Computed values

Calculations on the recoil ejection of AlH from the surface of initially clean Al(111) surface with H at a coverage of 4.8 × 10¹⁴ cm⁻² (AlH kicked as a whole normal to and out of the surface, 3 Al-Al and 2 Al-H bonds to the surface, Al lying 1.49 Å below the top atom, 0.83 nm² lateral cell, 0 K) with r2SCAN molecular dynamics (remark: not checked against measurements) yield an estimated kinetic energy of outward center-of-mass motion of escaped AlH3 for a recoil of 1.689 eV of 0.01 eV, an estimated kinetic energy of outward center-of-mass motion of escaped AlH3 for a recoil of 1.743 eV of 0.08 eV, an estimated kinetic energy of outward center-of-mass motion of escaped AlH3 for a recoil of 1.858 eV of 0.16 eV, an estimated kinetic energy of outward center-of-mass motion of escaped AlH3 for a recoil of 2.044 eV of 0.25 eV, an estimated kinetic energy of outward center-of-mass motion of escaped AlH3 for a recoil of 3.406 eV of 1.71 eV and an estimated kinetic energy of outward center-of-mass motion of escaped AlH3 for a recoil of 5.677 eV of 3.79 eV.